Simulation summary

Task: estimate the r²SCAN result for LiMg2Al (Fm-3m, cubic).
Answer: V/N 19.1 A^3/atom

Q: What does r²SCAN+rVV10 give for CrSe (P4/nmm)?
A: The mass density is 5.07 g/cm3, the formation energy ΔE_cp relative to the most competing phases is 196 meV atom⁻¹ and the energy of cohesion is 3.75 eV atom⁻¹.
In the lab, CrSe (hexagonal, P63/mmc) shows a density of 6.1 g/cm³ (298 K).

Task: estimate the r²SCAN+U result for Na2MnI2Br2 (Cmmm, orthorhombic).
Answer: m*_DOS,e 4.42 m0, minimum interband spacing to the next-higher band over near-edge electron states 0.38 eV, electron effective mass in the lightest direction 0.57 m0, CB to CB+1 separation ΔE at the CBM k-point 0.44 eV, hole DOS mass 4.56 m0 and smallest energy separation to the next band among states near the valence band maximum 0.49 eV

Q: What does isotropic Eliashberg theory in r²SCAN give for Y2ZrH8 (R-3m, rhombohedral)?
A: The superconducting critical temperature T_c from the isotropic Eliashberg equations is 0.4 K.

Q: What does r²SCAN give for K3Na3(NO2)Br5 (P1, triclinic)?
A: The maximum phonon frequency ω_max at the Gamma point (no NAC) is 1359 1/cm, the frequency ω of the phonon with the highest infrared intensity is 1277 1/cm, the strongest IR peak intensity normalized to the sum of all IR intensities is 48 %, the integrated molar absorption coefficient of the strongest IR line is 1037 km/mol per formula unit and the summed intensity of all IR-active modes per unit volume is 5.84 km/mol per Å³.

Task: estimate the r²SCAN result for Dy3Sc2S6 (C2/m, monoclinic).
Answer: formation energy from the elements -2.31 eV atom⁻¹

Q: What does r²SCAN give for fluorite-type RhH2?
A: The formation energy from the elements is 0.00 eV atom⁻¹.

Task: estimate the HSE06+D3 result for Rb2(NO2)Cl (Cm).
Answer: V/N 25.5 A^3/atom

Q: What does r²SCAN give for RbAgPb3 (I4mm, tetragonal)?
A: The total magnetic moment per atom is 0.00 μB/atom.

Task: estimate the HSE result for GeSi9 (I-4m2).
Answer: total magnetic moment per atom 0.00 μB/atom

Q: What does GGA-PBEsol give for Hf3Mo3GeAs2 (P-62m, hexagonal)?
A: The V/N is 16.6 A^3/atom.

Task: estimate the r²SCAN result for NaMgP (P-62m, hexagonal).
Answer: V/N 19.8 A^3/atom

Q: What does DD-r²SCANH with spin-orbit coupling give for NaLi2NbSe4 (C2, monoclinic)?
A: The theoretical band gap E_g is 2.34 eV.

Task: estimate the r²SCAN result for AgAuBr2Cl2 (C2/c, monoclinic).
Answer: m_h* along the heaviest direction 10.1 m0, splitting between the top two valence bands at the VBM 0.34 eV, minimum interband spacing to the next-higher band over near-edge electron states 0.30 eV, smallest energy separation to the next band among states near the valence band maximum 0.02 eV and r²SCAN mean in-plane hole mass 2.57 m0

Q: What does HSE give for KP4O6Cl (P6/mmm, hexagonal)?
A: The theoretical band gap E_g is 4.49 eV.

Q: What does r²SCAN+rVV10 give for BaCuSi2As3 (P21/m, monoclinic)?
A: The formation energy from the elements is -0.51 eV atom⁻¹.

Q: What does time-dependent LDA give for VTcBC (Cmcm)?
A: The main peak position of the TDDFT energy-loss function is 27.0 eV.

Q: What does HSE give for SbBr2F (Cm, monoclinic)?
A: The theoretical band gap E_g is 3.60 eV.

Q: What does PBEsol with the coupling to phonons give for BaMo2P2 (Immm, orthorhombic)?
A: The linear specific heat coefficient is 5.04 mJ/(mol K²).

Task: estimate the HSE result for ZnPO3I (P21, monoclinic).
Answer: theoretical smallest direct band-gap energy E_g,dir 4.54 eV

Task: estimate the r²SCAN result for AgMo6Se2S6 (R-3).
Answer: total magnetic moment per atom 0.00 μB/atom

Q: What does GGA-PBEsol give for BaCu2P2 (I4/mmm, tetragonal) (wavelength: 800, thickness: 10)?
A: The 800 nm reflectivity contrast between light polarizations is 22 points.

Task: estimate the HSE result for Na6HS2F (Fm-3m, cubic).
Answer: theoretical band gap E_g 4.65 eV

Task: estimate the r²SCAN result for Ta6Sn2B (P-62m).
Answer: mass density 14.03 g/cm3, energy of cohesion 6.86 eV atom⁻¹ and electronic density of states at the Fermi level N(E_F) 0.44 per eV per atom